{"formula": "Cs2AuAs", "sg": "Cmcm, orthorhombic", "case": "constrained to the Cs2AuSb lattice", "xc": "GW (G₀W₀@PBEsol)", "calculated Eg^dir [eV]": 1.288}
{"formula": "MnCN2", "sg": "P6_3/mmc, hexagonal", "case": "constrained to the CoCN2 lattice", "xc": "HSE", "net magnetic moment μ [Bohr magnetons per atom]": 1.25}
{"formula": "Zr2Nb3CrN6", "sg": "P3m1, trigonal", "xc": "MACE-MPA-0 (machine-learned potential)", "ΔHf [eV atom⁻¹]": -1.13}
{"formula": "Pt7Cu", "sg": "Fm-3m, cubic", "xc": "vdW-DF-cx", "electronic density of states near the Fermi level (within about 0.2 eV) [states/eV per atom]": 1.242}